| compound | space group | case | functional | result | experiment |
|---|---|---|---|---|---|
| Sr2PtZn3Ge4 | P-4m2 | neutral Zn vacancy (5-fold site), 30-atom cell | r2SCAN | density of states N(E) averaged over approximately EF ± 0.4 eV 0.364 states/eV per atom | - |
| orthorhombic nickel monoboride | Pnma | - | PBEsol | E_form -0.30 eV atom⁻¹ | NiB (orthorhombic, Cmcm): formation enthalpy = -46.4 kJ/mol (298 K) |
| monoclinic In₄P₂AsSb | Cm | Ge_P center (site 3 of 4), 1 in 8 | PET-MAD-S 1.6 (machine-learned potential) | ΔE_sub 1.18 eV | - |
| monoclinic ScSb₅Se₃Te₆ | Cm | 2D sheet, 1 layer | r²SCAN+D3(BJ) | cleavage energy 0.32 J/m² | - |